compound & case & functional & remark & result \\
\hline
gaseous InMe(NMe2) & name: (dimethylamido)(methyl)indium & PBE0-D3(BJ)//ωB97X-D3(BJ) & not checked against measurements & vertical ionization energy 7.21 eV; adiabatic ionisation potential (AIP) 6.10 eV; vertical electron affinity (VEA) 1.08 eV; EA_adiab 1.53 eV; vertical photodetachment energy of the anion 1.76 eV \\
gaseous MoCl3(OMe) & name: trichloro(methoxo)molybdenum & r2SCAN-D4//ωB97X-D3(BJ) & not checked against measurements & vertical ionization energy 8.07 eV; adiabatic ionisation potential (AIP) 7.84 eV; vertical electron affinity (VEA) 1.14 eV; EA_adiab 2.16 eV; vertical photodetachment energy of the anion 2.91 eV \\
gaseous GeH4 & name: germane & r2SCAN-D4//ωB97X-D3(BJ) & this method's mean absolute error is over its lab check's limit & vertical ionization energy 12.01 eV \\
gaseous OsOF & name: fluorooxoosmium & B2GP-PLYP-D3(BJ)//ωB97X-D3(BJ) & not checked against measurements & vertical ionization energy 9.39 eV; vertical electron affinity (VEA) 2.69 eV; EA_adiab 2.75 eV; vertical photodetachment energy of the anion 2.77 eV \\
gaseous GaMe2(NMe2) & name: (dimethylamido)dimethylgallium & B2GP-PLYP-D3(BJ)//ωB97X-D3(BJ) & - & vertical ionization energy 7.91 eV \\
gaseous Ni(OMe)2 & name: dimethoxonickel & B2GP-PLYP-D3(BJ)//ωB97X-D3(BJ) & not checked against measurements & vertical ionization energy 9.73 eV \\
gaseous MoSF2 & name: difluorosulfidomolybdenum & PBE0-D3(BJ)//ωB97X-D3(BJ) & not checked against measurements & vertical ionization energy 9.45 eV; adiabatic ionisation potential (AIP) 9.01 eV; vertical electron affinity (VEA) 1.69 eV; EA_adiab 2.16 eV; vertical photodetachment energy of the anion 2.39 eV \\
gaseous CoFCl2 & name: dichlorofluorocobalt & B2GP-PLYP-D3(BJ)//ωB97X-D3(BJ) & not checked against measurements & vertical ionization energy 11.74 eV; first adiabatic ionization energy (cation relaxes to a rearranged structure) 10.79 eV; vertical electron affinity (VEA) 4.01 eV; EA_adiab 4.44 eV \\
gaseous MnMe2 & name: dimethylmanganese & ωB97M-V//ωB97X-D3(BJ) & spin-contaminated & vertical ionization energy 8.84 eV \\
gaseous SiH(NMe2) & name: (dimethylamido)hydridosilicon & B2GP-PLYP-D3(BJ)//ωB97X-D3(BJ) & not checked against measurements & vertical ionization energy 8.32 eV; adiabatic ionisation potential (AIP) 7.92 eV \\
gaseous SnEt3Cl & name: chlorotriethyltin & PBE0-D3(BJ)//ωB97X-D3(BJ) & not checked against measurements & vertical ionization energy 8.97 eV; adiabatic ionisation potential (AIP) 8.25 eV; EA_adiab 0.18 eV; vertical photodetachment energy of the anion 1.83 eV \\
gaseous RuHCl2 & name: dichlorohydridoruthenium & ωB97M-V//ωB97X-D3(BJ) & not checked against measurements & vertical ionization energy 10.17 eV; adiabatic ionisation potential (AIP) 9.77 eV; vertical electron affinity (VEA) 2.50 eV; EA_adiab 2.70 eV; vertical photodetachment energy of the anion 2.85 eV \\
gaseous GaCl2(OiPr) & name: dichloro(isopropoxo)gallium & B2GP-PLYP-D3(BJ)//ωB97X-D3(BJ) & not checked against measurements & vertical ionization energy 10.58 eV; vertical electron affinity (VEA) 0.10 eV; EA_adiab 1.46 eV; vertical photodetachment energy of the anion 2.94 eV \\
gaseous IrCl2 & name: iridium dichloride & B2GP-PLYP-D3(BJ)//ωB97X-D3(BJ) & not checked against measurements & vertical ionization energy 9.91 eV; adiabatic ionisation potential (AIP) 9.89 eV; vertical electron affinity (VEA) 2.94 eV; EA_adiab 3.06 eV; vertical photodetachment energy of the anion 3.20 eV \\
gaseous SrI & name: strontium monoiodide & ωB97M-V//ωB97X-D3(BJ) & not checked against measurements; the neutral has a lower form & vertical ionization energy 5.49 eV; adiabatic ionisation potential (AIP) 5.53 eV; EA_adiab 1.32 eV \\
gaseous TiH2Cl & name: chlorodihydridotitanium & PBE0-D3(BJ)//ωB97X-D3(BJ) & not checked against measurements & vertical ionization energy 8.99 eV; first adiabatic ionization energy (cation relaxes to a rearranged structure) 7.38 eV; vertical electron affinity (VEA) 1.26 eV; EA_adiab 1.56 eV; vertical photodetachment energy of the anion 1.84 eV \\
gaseous VOCl2 & name: dichlorooxovanadium & PBE0-D3(BJ)//ωB97X-D3(BJ) & not checked against measurements & vertical ionization energy 10.30 eV; adiabatic ionisation potential (AIP) 9.94 eV; vertical electron affinity (VEA) 2.54 eV; EA_adiab 2.87 eV; vertical photodetachment energy of the anion 3.25 eV \\
gaseous SnMe3(OH) & name: hydroxotrimethyltin & PBE0-D3(BJ)//ωB97X-D3(BJ) & not checked against measurements & vertical ionization energy 9.33 eV; adiabatic ionisation potential (AIP) 8.69 eV \\
gaseous MoCp(NH2) & name: amido(cyclopentadienyl)molybdenum & ωB97M-V//ωB97X-D3(BJ) & not checked against measurements & vertical ionization energy 6.20 eV; adiabatic ionisation potential (AIP) 6.00 eV; vertical electron affinity (VEA) 0.25 eV; EA_adiab 0.37 eV; vertical photodetachment energy of the anion 0.38 eV \\
gaseous WCl2 & name: tungsten dichloride & CCSD(T)//ωB97X-D3(BJ) & not checked against measurements; a ground state's spin is unsure & vertical ionization energy 8.21 eV; adiabatic ionisation potential (AIP) 7.98 eV; vertical electron affinity (VEA) 1.82 eV; EA_adiab 2.07 eV; vertical photodetachment energy of the anion 2.07 eV \\
gaseous SiF2(SMe) & name: difluoro(methanethiolato)silicon & r2SCAN-D4//ωB97X-D3(BJ) & not checked against measurements & vertical ionization energy 8.80 eV; adiabatic ionisation potential (AIP) 7.63 eV; vertical electron affinity (VEA) 1.17 eV; EA_adiab 1.99 eV; vertical photodetachment energy of the anion 2.69 eV \\
gaseous Zr(O)H2 & name: dihydridooxozirconium & B2GP-PLYP-D3(BJ)//ωB97X-D3(BJ) & not checked against measurements & vertical ionization energy 10.05 eV; first adiabatic ionization energy (cation relaxes to a rearranged structure) 7.54 eV; vertical electron affinity (VEA) 1.19 eV; EA_adiab 1.32 eV; vertical photodetachment energy of the anion 1.36 eV \\
gaseous PEt3 & name: triethylphosphine & ωB97M-V//ωB97X-D3(BJ) & - & vertical ionization energy 8.26 eV \\
gaseous NbF5(OH2) & name: aquapentafluoroniobium & PBE0-D3(BJ)//ωB97X-D3(BJ) & not checked against measurements & vertical ionization energy 13.50 eV; first adiabatic ionization energy (cation relaxes to a rearranged structure) 11.50 eV; vertical electron affinity (VEA) 0.70 eV; EA_adiab 1.53 eV; vertical photodetachment energy of the anion 2.50 eV \\